First-principles data

BaSrGeAs2 (P21, no. 4) / r2SCAN / minimum distance from Ba to its nearest neighbors: 3.235 Å / longest center-to-vertex distance in the Ba coordination polyhedron: 3.795 Å
Na2BaSrB2O6 (Cm, no. 8) / HSE06 / minimum distance from Ba to its nearest neighbors: 2.708 Å / longest center-to-vertex distance in the Ba coordination polyhedron: 3.419 Å
Ba2LaTaO6 (R-3, no. 148) / HSE06 (remark: doubtful: the cell's symmetry or starting geometry may have kept it from a lower structure) / minimum distance from Ba to its nearest neighbors: 2.706 Å / longest center-to-vertex distance in the Ba coordination polyhedron: 2.706 Å
BaSrZrTaO6 (P4/nmm, no. 129), +0.75% shear strain between [001] and [110] / r2SCAN (remark: doubtful: the cell may not be fully relaxed) / minimum distance from Ba to its nearest neighbors: 2.909 Å